DFT results

Task: estimate the HSE06-D3(BJ)//r2SCAN+rVV10 with a CCSD(T) cluster correction result for the etch step (*O)3SiF + CHF3(g) → (*O)2SiF2 + *OCHF2 (CHF3 breaking the Si-O back bond) on SiO2(101) surface in the α-cristobalite phase with a silanol number of 4.9 OH/nm² (single silanols) (supercell cross-section 1.63 nm²) (remark: r2SCAN+rVV10 missed its lab check on barriers).
Answer: Ea (from the adsorbed state) 3.18 eV, transition state energy ETS referenced to the free reactants 2.88 eV, activation energy of the reverse reaction 2.45 eV and overall energy barrier (largest rise from any state to a later one) 3.18 eV